DFT results

Q: What does r²SCAN+rVV10 give for the etch step *Hf + *NH2 + HF(g) + H2O(g) → *Hf-F + H2O(g) + NH3(g) (HF turning NH2 into NH3, with H2O as the proton's relay) on aminated monoclinic HfO₂(001) with bridging NH₂ at 3.8 per nm² and bridging OH at 3.8 per nm² (cell area 1.06 nm²) (remark: not checked against measurements; a better way to the gas may need less; the surface is metastable, as it has a lower form)?
A: The total desorption energy of both gaseous products is 1.87 eV.